When RuMgSc (#63) is calculated with r²SCAN, the λ_dip (reflectance) is 420 nm and the reflectivity at the dip is 48 %.